First-principles data

formula & symmetry & case & functional & surface energy σ [J/m²] \\
\hline
Hf3AlN & Cmcm & (130) surface & r2SCAN & 1.95 \\